Compound, Symmetry, System, Method, Result
SrIr2Si2, "Fmmm, #69", -, r²SCAN, cell parameter a 5.846 Å; b-axis length 5.847 Å; unit cell dimension c 10.47 Å; density 9.808 g/cm3; average nearest-neighbour interatomic distance 2.568 Å; avg. distance from Sr to its 16 NNs 3.287 Å
HfGeO4, "P2_12_12, #18", -, HSE, cell parameter a 4.602 Å; b-axis length 5.013 Å; unit cell dimension c 5.508 Å; density 8.236 g/cm3; average nearest-neighbour interatomic distance 1.907 Å; shortest nearest-neighbor distance 1.855 Å
TaIr, "Pmma, #51", "vanadium dopant on an Ir site (site 1 of 2), site fraction 1/12", r²SCAN, cell parameter a 13.73 Å; b-axis length 2.905 Å; unit cell dimension c 4.786 Å; average distance from the dopant site to its 12 nearest neighbors 2.856 Å; relative change in volume per atom 0.317 %
Ga4NP3, "P3m1, #156", -, r²SCAN, cell parameter a 3.696 Å; unit cell dimension c 12.15 Å; density 4.457 g/cm3; average nearest-neighbour interatomic distance 2.204 Å; shortest nearest-neighbor distance 1.961 Å
wurtzite ZnTe, "P6_3mc, #186", "Ni dopant on a Zn site, site fraction 1/18", r²SCAN, cell parameter a 4.305 Å; unit cell dimension c 7.074 Å; average distance from the dopant site to its 4 nearest neighbors 2.567 Å; relative change in volume per atom -0.730 %
Pd2Si, "P31m, #157", "Sn dopant on a Si site (site 2 of 2), site fraction 1/9", GGA-PBEsol, cell parameter a 6.572 Å; unit cell dimension c 3.413 Å; average distance from the dopant site to its 9 nearest neighbors 2.704 Å; relative change in volume per atom 2.273 %
4H-ZnS, -, "Sn dopant on a Zn site (site 1 of 2), with 6.25% tin", HSE, cell parameter a 3.859 Å; unit cell dimension c 12.81 Å; average distance from the dopant site to its 4 nearest neighbors 2.694 Å; relative change in volume per atom 3.366 %
MoSi2-type Ti2Pd, -, "Rh dopant on a Ti site, site fraction 1/18", r²SCAN, cell parameter a 3.103 Å; unit cell dimension c 9.875 Å; average distance from the dopant site to its 14 nearest neighbors 2.957 Å; relative change in volume per atom -0.479 %
Ti3SiN2, "P6_3/mmc, #194", -, r²SCAN, cell parameter a 2.970 Å; unit cell dimension c 17.76 Å
ZnN4H8Cl2, "C2/m, #12", "Se dopant on a Cl site, site fraction 1/6", HSE, cell parameter a 9.146 Å; b-axis length 8.348 Å; unit cell dimension c 4.148 Å; average distance from the dopant site to its 5 nearest neighbors 2.631 Å; relative change in volume per atom 2.501 %
Al4P3As, P-4m2, "Sn substituting for Al (next to 4 P), 1 in 16", r²SCAN, cell parameter a 3.938 Å; unit cell dimension c 11.05 Å; average distance from the dopant site to its 4 nearest neighbors 2.561 Å; relative change in volume per atom 1.403 %
PdAu2Cu2Zn2, "C2/m, #12", -, r²SCAN, cell parameter a 8.557 Å; b-axis length 3.712 Å; unit cell dimension c 6.404 Å; density 12.49 g/cm3; average nearest-neighbour interatomic distance 2.652 Å; interaxial angle β in the conventional cell 97.76 deg
CaZn7O8, "P3m1, #156", "Li dopant on a Zn site (site 1 of 3), with 14.3% lithium", r²SCAN, cell parameter a 6.581 Å; unit cell dimension c 5.236 Å; average distance from the dopant site to its 4 nearest neighbors 2.026 Å; relative change in volume per atom -1.644 %
Pd2P, "Cmc2_1, #36", -, GGA-PBEsol, cell parameter a 3.232 Å; b-axis length 16.62 Å; unit cell dimension c 6.347 Å; density 9.502 g/cm3; average nearest-neighbour interatomic distance 2.376 Å; shortest nearest-neighbor distance 2.355 Å
ordered GeS0.5Te0.5, "Pmc2_1, #26", "Al dopant on a Ge site (next to 1 S), site fraction 1/16", r2SCAN+rVV10, cell parameter a 3.869 Å; b-axis length 4.529 Å; unit cell dimension c 11.23 Å; average distance from the dopant site to its nearest neighbor 2.274 Å; relative change in volume per atom -0.877 %
ordered Cd0.25Zn0.75Te, "R3m, #160", "In dopant on a Cd site, site fraction 1/4", r²SCAN, cell parameter a 4.394 Å; unit cell dimension c 43.79 Å; average distance from the dopant site to its 4 nearest neighbors 2.897 Å; relative change in volume per atom 1.114 %